First-principles data

DFT (PBEsol) run on H-covered 3C-SiC(001)-2×1, band of the bend of SiH bonded to two C and Si (the lower in wavenumber of 2 such; one mode per cell) at the reacting site before the step CH3(g) + H* → CH4(g) (at a surface Si atom), 1.5 nm² cell (remark: not checked against measurements; less sure, as it couples to atoms that were held) finished: per-cell infrared absorption intensity for light polarized normal to the surface = 0.0 km/mol
PBE0-D3(BJ)/SMD//B3LYP-D4 run on aqueous Sn(OH)2F-OSn(OH)3 + HF + H3O⁺ reaction (Sn–O cleavage, SnO2 cluster model), extra explicit H2O: 3, etchant: 1 mol/L, preassociated, pathway: metal binds incoming ligand first (remark: this method missed its lab check; includes the metal's uptake of water; the metal may hold too few waters; forms with a further bridge, which can be much lower, were left out) finished: relative Gibbs energy of the pre-reactive complex (25 °C, separated reactants as zero) = -86.5 kJ mol⁻¹, G(first intermediate) − G(separated reactants) at 25 °C (intermediate with the bond intact and a new non-water group on the metal) = -137.6 kJ mol⁻¹, ΔG(IM2) relative to isolated reactants (bond unbroken, new metal-bound group other than H₂O, T = 25 °C) = -80.6 kJ mol⁻¹, relative Gibbs energy of TS3 (Sn-O scission, 25 °C, separated reactants = 0) = -77.0 kJ mol⁻¹, Gibbs free energy of the product complex relative to the separated reactants at 25 °C = -117.2 kJ mol⁻¹
LAK on r2SCAN geometries run on amorphous In-Ga-Zn-O (In:Ga:Zn = 2:3:1), O atom (neighbours Ga at 1.91 Å (which has 4 O), Zn at 2.08 Å (4 O), In at 2.25 Å (5 O), In at 2.31 Å (5 O); 2.26 Å from the defect) at an O vacancy (charge +2; the missing O was bonded to 1 In and 2 Ga; nearest metals In at 2.2 Å, Ga at 2.2 Å, Ga at 2.3 Å, In at 3.4 Å and Zn at 3.4 Å) (remark: such values missed their lab check; a learned potential made the glass) finished: C_Q(¹⁷O) = -2.85 MHz, ηQ = 0.79
LC-ωPBE-D3(BJ)/SMD//B3LYP-D4 run on hydrolytic cleavage of the silicon–nitrogen bond of the SiCN model compound Si(CH3)(OH)2-NHSiH3 by H2O in an aqueous medium, 3 additional explicit water molecules, pure water, associative mechanism (remark: this method missed its lab check; the change with temperature is unreliable; ωB97M-V's Si-N barriers are far below those from measured etch rates) finished: lg(k/s⁻¹) per bond from Eyring theory in pure H2O at 80 °C = -3.1, lg(k/s⁻¹) per bond from Eyring theory in pure H2O at 160 °C = -2.0
RPBE-D3//r2SCAN+rVV10 run on HF adsorbed on a clean amorphous HfO2 surface, coverage 0.84 per nm², reacted: split into F (on Hf) and H (on O), 1 F-H bond opened (remark: not checked against measurements; one small patch, and a learned potential made the glass; other products may be lower) finished: reactive adsorption energy from the gas (negative if exothermic) = -2.31 eV
RPBE ΔSCF on r2SCAN+rVV10 geometries run on bare RuAl(110), C atom (bonded to 3 H and N) of intact adsorbed HNEtMe, coverage 1.00 per nm² (remark: its lab check passed, but had no case like this) finished: carbon 1s electron binding energy below the Fermi level after calibration against a single experimental peak = 285.75 eV
r2SCAN on r2SCAN+rVV10 geometries run on gaseous ethylbenzene (PhEt), C atom (bonded to 3 C), single molecule in vacuum finished: C Bader charge (ground state) = -0.01 e, final-state Bader charge of C, including the core-hole charge = -1.22 e
ωB97M-V//ωB97X-D3(BJ) run on gaseous La(NH2), name: amidolanthanum (remark: not a one-electron transition, so may not be a spectrum's first strong band) finished: proportion of La 6s character in the vertically ionised molecular orbital = 86 %, proportion of La 5d character in the vertically ionised molecular orbital = 10 %, rms radius of the hole orbital for vertical ionization = 2.5 Å
r2SCAN ΔSCF on r2SCAN+rVV10 geometries run on a-Al2O3 (7.2 OH/nm²), surface O atom (bonded to H, and to O of the adsorbate; accepting an H bond from O; 0.2 Å above the adsorbate-free surface's top heavy atom) beside reacted atomic O (turned into HO2 (with OH from the slab, on Al)), adsorbate coverage of 0.90 per nm² (remark: one small patch, and a learned potential made the glass; the surface is metastable, as it has a lower form; other products may be lower; less sure, as electrons probably drifted into a level that the hole pulls down) finished: O 1s binding energy (referenced to the vacuum level of the adsorbate-free surface, calibrated to one measured line) = 538.82 eV, XPS chemical shift of O 1s from the substrate component = 2.78 eV, O 1s XPS shift due to final-state effects, measured from the substrate's own peak = 0.68 eV
scalar-relativistic PBE0 run on free pair of neutral indium and barium atoms, lowest-energy state found, zero impact parameter, as a function of c.m. collision energy (remark: not checked against measurements) finished: distance of closest approach at 1 eV = 2.465 Å, distance of closest approach at 3 eV = 2.258 Å, distance of closest approach at 10 eV = 1.933 Å, distance of closest approach at 30 eV = 1.616 Å, distance of closest approach at 100 eV = 1.274 Å, distance of closest approach at 300 eV = 1.003 Å
RPBE ΔSCF on r2SCAN+rVV10 geometries run on clean, distorted cubic TaN(100) surface, Cl atom (bonded to Ta of the surface) of reacted ClF3 (split into Cl (on Ta) and 3 × F (on Ta)), adsorbate coverage of 0.65 per nm² (remark: its lab check passed, but had no case like this; the thin slab distorts; the surface is metastable, as it has a lower form; the slab is probably too thin, so it may be 0.4 eV off; other products may be lower) finished: chlorine 2p3/2 electron binding energy below the Fermi level after calibration against a single experimental peak = 198.33 eV
ωB97M-V//ωB97X-D3(BJ) run on gas-phase dissociative electron attachment e⁻ + SiCl2(NEtMe) → SiCl2⁻ + NEtMe (remark: not checked against measurements) finished: thermochemical threshold at 0 K = 1.02 eV
LAK + Boltzmann transport run on bare CsCl-type ScAl(110) with an atomically flat surface, primitive in-plane cell (remark: the same calculation in r2SCAN missed its lab check on pure metals; the bare face reconstructs in a wider cell) finished: fraction of drift momentum lost in surface scattering, 1 - p (0 if specular) = 0.028, surface-scattering contribution to the resistivity–thickness product per surface, thick-film limit, averaged over current directions = 1.06 μΩ cm nm, dρ/d(1/t) per surface in the thick-film limit, J ∥ [001] = 0.17 μΩ cm nm, dρ/d(1/t) per surface in the thick-film limit, J ∥ [1-10] = 1.96 μΩ cm nm, drift-momentum loss fraction 1 − p on electron scattering, as calculated before relaxation (specular = 0) = 0.031, (ρ − ρ_bulk)·d per surface of a thick film in the fully diffuse limit = 38.45 μΩ cm nm
transition-state theory on optB88-vdW//r2SCAN+rVV10 run on bare TiN(100), bis(dimethylamino)dimethylsilane adsorbed, 1.16 nm² cell (remark: not checked against measurements) finished: Arrhenius activation energy of molecular desorption at 250 °C = 1.28 eV, log10(k_des/s⁻¹) for molecular desorption at 150 °C = 5.2, log10(k_des/s⁻¹) for molecular desorption at 250 °C = 8.2, log10(k_des/s⁻¹) for molecular desorption at 350 °C = 10.1, log10(k_des/s⁻¹) for molecular desorption at 450 °C = 11.5
r2SCAN+rVV10 run on clean W(110) surface, reaction MoCl5 → MoCl4* + Cl* at a full inhibitor layer of trimethylamine (bound by NMe3 → C3H8N* + ½ H2; 3.4 per nm²), in-plane cell area 1.48 nm² finished: TS bond length of the reacting Mo–Cl pair = 3.10 Å, TS bond length of the reacting Mo–W pair = 3.19 Å, TS bond length of the reacting Cl–W pair = 2.46 Å
r2SCAN+rVV10 run on initially bare AlN(10-10), after replacing 4.3 N per nm² by 3 Br each, reaction N(surface) + 3/2 Br2(g) → 3 Br(surface) + 1/2 N2(g), 0.93 nm² cell (remark: not checked against measurements; a rebuilt layer, which a real surface needn't reach) finished: ΔEr averaged over coverage from 0 to this value = -3.85 eV
DFT (r2SCAN) run on B-Ta2O5 (C2/c), Cd on Ta's site finished: shortest Cd–O separation, defect charge -2 = 2.15 Å, Cd displacement from the ideal lattice site, charge state -2 = 0.09 Å, shortest Cd–O separation, defect charge -3 = 2.13 Å, Cd displacement from the ideal lattice site, charge state -3 = 0.08 Å
r2SCAN+rVV10 run on Zn/Ti co-doped rocksalt GaN with 8.33% Zn and 8.33% Ti on the cation sites, zero stress, one Ga40Zn4Ti4N48 special quasirandom structure (SQS) finished: cell volume per cation = 18.85 Å^3
RPBE ΔSCF on r2SCAN+rVV10 geometries run on gaseous (tert-butylimido)tris(diethylamido)tantalum (Ta(NtBu)(NEt2)3), N atom (bonded to 2 C and Ta; one of 3 alike), single molecule in vacuum (remark: its lab check passed, but lacked some of these elements) finished: N 1s BE (vs. E_vac, one-point calibration to experiment) = 402.73 eV, EB(N 1s) − EB(N 1s of N bonded to 3 H in gas-phase NH3) = -2.79 eV
ωB97M-V//ωB97X-D3(BJ) run on the gas-phase dissociative electron attachment e⁻ + GaF3(C2H4) → GaF3⁻ + C2H4 (remark: not checked against measurements) finished: thermochemical threshold at 0 K = -1.14 eV
DFT (r2SCAN) run on amorphous InZnO_x (In/Zn = 1/1), O atom (bonded to 2 In and 2 Zn at 2.02 to 2.20 Å) (the lower in coupling of 2 such), defect-free, melt-quenched sample 1 (remark: such values missed their lab check; a learned potential made the glass) finished: C_Q(¹⁷O) = -3.28 MHz, ηQ = 0.48
transition-state theory on optB88-vdW//r2SCAN+rVV10 run on Si(100)-(2×1) with two H per dimer, one on each dimer atom, reaction [C4H9O3P]H* + Hf(NMe2)4 → [C4H9O3P]Hf(NMe2)3* + HNMe2 (Hf(NMe2)4 = tetrakis(dimethylamido)hafnium) at a full inhibitor layer of butylphosphonic acid (bound by BuPO3H2 + H* → PC4H10O3* + H2; 5.1 per nm²), less one molecule per cell,, supercell area 1.18 nm², p_gas = 10 Pa (remark: not checked against measurements; with estimated vibrations) finished: log10(r_net / s⁻¹) per site at 150 °C, competing reactions neglected = -11.4, log10(r_net / s⁻¹) per site at 250 °C, competing reactions neglected = -10.4, log10(r_net / s⁻¹) per site at 350 °C, competing reactions neglected = -9.7
rev-vdW-DF2//r2SCAN+rVV10 run on a-SiO2 (4.1 OH/nm²), reaction O-H* + Ru(EtCp)(dmpd) → O-Ru(EtCp)* + Hdmpd (Ru(EtCp)(dmpd) = (2,4-dimethylpentadienyl)(ethylcyclopentadienyl)ruthenium) at a full inhibitor layer of trimethoxy(propyl)silane (bound by Si(nPr)(OMe)3 + H* → SiC5H13O2* + CH4O; 2.8 per nm²), in-plane cell area 1.45 nm² (remark: not checked against measurements; from a constrained structure, not a true saddle; one patch of a glass that a learned potential made; the slab has a lower form) finished: transition-state energy referenced to the reactants at infinite separation = 3.72 eV, ΔE‡ (from the adsorbed state) = 4.32 eV, increase in TS energy caused by the inhibitor, relative to the uninhibited surface, each at its best site = 4.23 eV
B2GP-PLYP-D3(BJ)//ωB97X-D3(BJ) run on gas-phase dissociative electron attachment e⁻ + TiCp(OMe)3 → TiCp(OMe)2 + OCH3⁻ (remark: not checked against measurements) finished: thermochemical threshold at 0 K = 2.25 eV
scalar-relativistic PBE0 run on free pair of neutral phosphorus and barium atoms, lowest-energy state found, zero impact parameter, as a function of c.m. collision energy (remark: not checked against measurements) finished: distance of closest approach at 1000 eV = 0.575 Å, distance of closest approach at 3000 eV = 0.3868 Å
RPBE run on AlC2Ta3 MAX phase (remark: not checked against measurements) finished: electron-phonon coupling constant λ = 0.0808, a-axis transport EPC constant = 0.0784, transport electron-phonon coupling constant λtr along c = 0.0808, logarithmic average phonon frequency ω_log = 22.1 meV
r2SCAN ΔSCF on HSE06 geometries run on HfO2/SiO2 on strained Si0.5Ge0.5(001) with the in-plane lattice constant of Si, Si atom (bonded to 4 O at 1.60 to 1.64 Å; 3.0 Å into the amorphous SiO2 from the Si0.5Ge0.5/SiO2 interface at the channel's upper face) in a stack (remark: atoms' shifts narrowly missed their lab check; one small model of the interface; the alloy is an ordered stand-in; the frozen core made Si's shifts 12% too large in test molecules; includes this model's interface dipole) finished: Si 2p core-level shift with respect to the mean binding energy in the Si0.5Ge0.5 interior = 4.04 eV
ωB97M-V//r2SCAN+rVV10 run on crystalline InF3 (R-3c), etch reaction InF3(s) + CO(g) → InF3(CO)(g) (remark: only r2SCAN+rVV10 has a lab check's verdict) finished: net reaction energy per atom removed = 3.02 eV
ωB97X-D3(BJ) run on gaseous Ru(CO)(PMe3)⁺, doublet, cation of: carbonyl(trimethylphosphine)ruthenium finished: Ru–C interatomic distance (central atom to ligand) = 1.823 Å, Ru-P internuclear distance = 2.226 Å, C–Ru–P valence angle = 87 deg
DFT (PBEsol) run on Al3Nb (I4/mmm), antisite disorder, D022 structure, long-range order parameter 0.50, where 1 is ordered and 0 random (remark: a cell changed shape, which a film might not allow) finished: atomic RMSD from ideal lattice sites = 0.11 Å, largest principal strain against the perfect crystal at equal volume (in any cell, uncertain by up to 2 points) = 5.5 %
DFT (r2SCAN) run on H interstitial in amorphous In-Ga-Zn-O (In:Ga:Zn = 1:3:6), charge state +1, H forms a hydroxyl on an O with two Zn neighbours (2.04, 2.09 Å) and one In (2.15 Å), nearest other O 1.52 Å from H (remark: a learned potential made the glass; this method's wavenumbers just missed their lab check) finished: harmonic O–H stretch wavenumber = 2503 1/cm, d(O–H) = 1.028 Å, net Bader charge of H = 0.64 e
PBE0-D3(BJ) run on gas-phase reaction BiH2(NHMe) → BiH2 + NHMe finished: initial-state Bi-N bond length for the ligand that is lost = 2.137 Å, total Wiberg-Mayer bond order to the leaving ligand = 0.89, compliance-based force constant of the bond that breaks = 215 N/m, Bader charge of the leaving ligand in the reactant = -0.45 e, electronic dissociation energy to unrelaxed fragments = 207 kJ mol⁻¹